Simulation summary

HSEsol gives IrSbSe (P21/c) a calculated band gap of 0.8 eV.
HSE06+D3 gives HP1-SiS2 (-3.6% uniaxial deformation along [001], cell otherwise fixed) a calculated band gap of 4.2 eV.
Experimentally, unstrained BiOF (P4/nmm) has a band gap of 3.6 eV (approximate value). HSE06+D3 gives BiOF (R-3m) ([1-100]–[0001] shear strain: +3%) a calculated band gap of 4.3 eV.
HSEsol predicts that Sn2SiPTe2 (P-4m2) has a calculated band gap of 0.0 eV.